DFT results

[r2SCAN+rVV10] trigonal hafnium nitride Hf6N (P-31m): shear modulus = 80 GPa, E-modulus = 200 GPa
[r2SCAN] La5AlSi2O13 (Pm): shear modulus = 56 GPa, E-modulus = 146 GPa
[r2SCAN] trigonal tantalum sulfide Ta3S4 (P-3m1): shear modulus = 31 GPa, E-modulus = 79 GPa
[r2SCAN] rhombohedral erbium niobium nitride ErNbN2 (R-3m): shear modulus = 156 GPa, E-modulus = 389 GPa
[r2SCAN] orthorhombic TiSn2 intermetallic (Fddd): shear modulus = 38 GPa, E-modulus = 96 GPa
[r2SCAN] monoclinic B16NiP16Si31 (C2): shear modulus = 97 GPa, E-modulus = 231 GPa
[r2SCAN+rVV10] alpha-C2Th (C2/c): shear modulus = 55 GPa, E-modulus = 144 GPa
[r2SCAN] MnGe15Te8Se8 (P1): shear modulus = 20 GPa, E-modulus = 49 GPa
[r2SCAN] BaAs2O6 (C2/c): shear modulus = 36 GPa, E-modulus = 93 GPa
[r2SCAN] orthorhombic lanthanum aluminum oxide La3AlO6 (Cmc21): shear modulus = 49 GPa, E-modulus = 130 GPa
[r2SCAN] tetragonal Ti2Pd9Tl intermetallic (P4/mmm): shear modulus = 73 GPa, E-modulus = 192 GPa
[r2SCAN] tetragonal Nb5V2 intermetallic (I4/mmm): shear modulus = 32 GPa, E-modulus = 91 GPa